First-principles data

Sc2Zn2O5 (R3m, No. 160) by r²SCAN+rVV10 => net moment 0.00 μB/atom
MoNb4Se10 (R3m, No. 160) by DFT-r2SCAN (remark: the magnetic order is undecided) => net moment 0.25 μB/atom
PbMoTi2 (Fm-3m, No. 225) by DFT-r2SCAN => net moment 0.00 μB/atom
Ag6SiO8S (I41/amd, No. 141) by DFT-r2SCAN => net moment 0.00 μB/atom
Al2Mg2Se3S2 (P-3m1, No. 164) by r²SCAN+rVV10 => net moment 0.00 μB/atom
Ti4SiN2 (P63/mmc) by DFT-r2SCAN (remark: the magnetic order is undecided) => net moment 0.12 μB/atom
MgCdO2 (R-3m) by DFT-r2SCAN => net moment 0.00 μB/atom
TiSc (Pbcm, No. 57) by r²SCAN+rVV10 => net moment 0.00 μB/atom
Ba4BiS2 (Cmcm) by DFT (LDA) => net moment 0.07 μB/atom
SrCaAl4O8 (P21) by DFT-r2SCAN => net moment 0.00 μB/atom
Cd3Se2S (Cc) by r²SCANh => net moment 0.00 μB/atom
ordered Mg0.25Hg0.75S (P-43m, No. 215) by DFT-r2SCAN => net moment 0.00 μB/atom